First-principles data

We ran DFT (r2SCAN) on magnesium chromate(VI) (MgCrO₄) (Cmcm, no. 63) (at a temperature of 600 K) and found that its heat-carrier mean free path (median) is 9.4 nm, its median vg (heat carriers) is 3.3 km s⁻¹ and its κ-weighted median phonon relaxation time is 2.9 ps.
We ran DFT (r2SCAN) on Er2S3 (Pnma) (at 600 K) and found that its heat-carrier mean free path (median) is 11 nm, its median vg (heat carriers) is 2.2 km s⁻¹ and its κ-weighted median phonon relaxation time is 5.0 ps.